Simulation summary

Q: What does r2SCAN+rVV10 give for Ba3Zn2O5 (P21/m)?
A: The volumetric mass density is 6.36 g cm⁻³, the energy relative to the most stable decomposition products is 19 meV per atom and the cohesive energy per atom is 4.85 eV/atom.

Task: estimate the DFT-r2SCAN result for Co2IrAl4 (P4/mmm).
Answer: volumetric mass density 7.41 g cm⁻³, energy relative to the most stable decomposition products 102 meV per atom, cohesive energy per atom 5.00 eV/atom and electronic DOS g(E_F) 0.32 per eV per atom

Q: What does DFT-r2SCAN give for Ti2Zn3Sn (I41md)?
A: The volumetric mass density is 7.03 g cm⁻³, the energy relative to the most stable decomposition products is 35 meV per atom, the cohesive energy per atom is 3.11 eV/atom and the electronic DOS g(E_F) is 0.39 per eV per atom.

Q: What does r2SCAN+U+rVV10 give for Co2In2ZrTeO10 (P21/c)?
A: The volumetric mass density is 6.59 g cm⁻³.

Q: What does DFT-r2SCAN give for GeSe3S (Ama2)?
A: The volumetric mass density is 3.79 g cm⁻³, the energy relative to the most stable decomposition products is 34 meV per atom and the cohesive energy per atom is 3.07 eV/atom.

Task: estimate the DFT-r2SCAN result for CuMoN2 (P63/mmc).
Answer: volumetric mass density 8.03 g cm⁻³, energy relative to the most stable decomposition products 205 meV per atom, cohesive energy per atom 4.90 eV/atom and electronic DOS g(E_F) 0.35 per eV per atom

Q: What does DFT-PBEsol give for Li4TaV2Mo5N12 (P321)?
A: The volumetric mass density is 7.22 g cm⁻³, the energy relative to the most stable decomposition products is 7 meV per atom and the electronic DOS g(E_F) is 0.36 per eV per atom.

Q: What does DFT-r2SCAN give for BaGeO2 (P-1)?
A: The volumetric mass density is 5.44 g cm⁻³, the energy relative to the most stable decomposition products is 78 meV per atom and the cohesive energy per atom is 5.20 eV/atom.

Task: estimate the DFT-r2SCAN result for CrFeGe (Pmmn).
Answer: volumetric mass density 7.44 g cm⁻³, energy relative to the most stable decomposition products 145 meV per atom, cohesive energy per atom 3.91 eV/atom and electronic DOS g(E_F) 0.31 per eV per atom

Q: What does r2SCAN+rVV10 give for CoGeS4 (P1)?
A: The volumetric mass density is 3.88 g cm⁻³, the energy relative to the most stable decomposition products is 38 meV per atom, the cohesive energy per atom is 3.97 eV/atom and the electronic DOS g(E_F) is 0.16 per eV per atom.

Q: What does DFT-r2SCAN give for ScMoO2 (P-1)?
A: The volumetric mass density is 5.88 g cm⁻³, the energy relative to the most stable decomposition products is 124 meV per atom, the cohesive energy per atom is 6.52 eV/atom and the electronic DOS g(E_F) is 0.14 per eV per atom.

Q: What does r2SCAN+U give for Ba3LaMo3O12 (P-1)?
A: The volumetric mass density is 6.48 g cm⁻³ and the energy relative to the most stable decomposition products is 24 meV per atom.

Q: What does DFT-r2SCAN give for LaCu3O6 (C2/c)?
A: The volumetric mass density is 5.72 g cm⁻³, the energy relative to the most stable decomposition products is 52 meV per atom and the cohesive energy per atom is 4.67 eV/atom.

Q: What does DFT-r2SCAN give for Th3N4 (I-43d)?
A: The volumetric mass density is 11.20 g cm⁻³, the energy relative to the most stable decomposition products is 107 meV per atom and the cohesive energy per atom is 7.02 eV/atom.
As measured, Th3N4 (Al4C3 type, R-3m) has a density of 10.54 g/cm³ (298 K, X-ray density, X-ray powder diffraction).

Task: estimate the DFT-r2SCAN result for CdGa2O2 (P-3m1).
Answer: volumetric mass density 6.04 g cm⁻³, energy relative to the most stable decomposition products 284 meV per atom, cohesive energy per atom 3.62 eV/atom and electronic DOS g(E_F) 0.21 per eV per atom

Q: What does r2SCAN+rVV10 give for Ni3Ga2Sb4 (P21/c)?
A: The volumetric mass density is 7.93 g cm⁻³, the energy relative to the most stable decomposition products is 127 meV per atom, the cohesive energy per atom is 3.71 eV/atom and the electronic DOS g(E_F) is 0.29 per eV per atom.

Task: estimate the DFT-PBEsol result for W2AlB2 (Cmmm).
Answer: volumetric mass density 12.56 g cm⁻³, energy relative to the most stable decomposition products 52 meV per atom and electronic DOS g(E_F) 0.33 per eV per atom

Task: estimate the r2SCAN+rVV10 result for ZnNbF6 (P-1).
Answer: volumetric mass density 4.38 g cm⁻³, energy relative to the most stable decomposition products 25 meV per atom and cohesive energy per atom 4.74 eV/atom

Task: estimate the DFT-r2SCAN result for Nb2V4O9 (Cc).
Answer: volumetric mass density 5.51 g cm⁻³, energy relative to the most stable decomposition products 65 meV per atom and cohesive energy per atom 6.40 eV/atom

Q: What does DFT-r2SCAN give for Ti3MoN5 (Cmcm)?
A: The volumetric mass density is 5.57 g cm⁻³, the cohesive energy per atom is 6.23 eV/atom and the electronic DOS g(E_F) is 0.266 per eV per atom.

Task: estimate the r2SCAN+rVV10 result for Si3O5NH (Cm).
Answer: volumetric mass density 1.84 g cm⁻³, energy relative to the most stable decomposition products 36 meV per atom and cohesive energy per atom 6.05 eV/atom

Q: What does HSE06+D3 give for NdPd3H4 (P-421m)?
A: The volumetric mass density is 9.44 g cm⁻³.

Q: What does r2SCAN+rVV10 give for ZnAl2SnO6 (P21/c)?
A: The volumetric mass density is 5.64 g cm⁻³, the energy relative to the most stable decomposition products is 75 meV per atom and the cohesive energy per atom is 5.55 eV/atom.

Task: estimate the r2SCAN+rVV10 result for ZrSnS4 (Pmn21).
Answer: volumetric mass density 3.94 g cm⁻³, energy relative to the most stable decomposition products 62 meV per atom and cohesive energy per atom 4.72 eV/atom